Computed values

- amorphous InGaZnO4 (a-InGaZnO4), O atom (of a hydroxyl; neighbours Ga at 1.93 Å (which has 3 O), In at 2.62 Å (6 O); H at 0.992 Å; 0.99 Å from the defect) at interstitial H (charge -1; as a hydroxyl; nearest metals Ga at 2.2 Å, Zn at 2.3 Å, Ga at 2.7 Å, Ga at 2.7 Å and In at 3.0 Å): HSE06 on r²SCAN geometries (remark: such values missed their lab check; a learned potential made the glass; metals trap two of the electrons, and in HSE06 such forms are almost never as stable as charge +1) quadrupole coupling C_Q of ¹⁷O 5.74 MHz, field-gradient asymmetry η 0.54